Simulation summary

Task: estimate the HSE12+SOC result for Pb$_{3}$CdS$_{4}$ [#44].
Answer: computed smallest direct gap 1.637 eV and hole effective mass (harmonic mean over directions) 0.260 m₀

Q: What does LDA give for Pd$_{9}$NiIn$_{2}$ [#123]?
A: The N(E) within ~0.4 eV of E$_{F}$ is 1.115 states/eV per atom.

Task: estimate the PBEsol+DMFT result for Co replacing Fe in RuFeSi [#63] (doped with 25% cobalt).
Answer: maximum PM-phase persistent d-shell moment 1.333 Bohr magnetons and largest instantaneous d-shell magnetic moment 2.075 Bohr magnetons

Q: What does r²SCAN+SOC give for Na substituting for Nb (5-fold site) in Ba2Nb5O9 [P4/mmm] (1 in 10)?
A: The N(E) within ~0.4 eV of E$_{F}$ is 0.139 states/eV per atom.